Simulation summary

Crystal	Symmetry	Method	m_e* [m₀]
KSePS	Cc, no. 9	AM05	1.23
LiAlS2O8	C2/m, no. 12	r²SCAN+D3(BJ)	0.58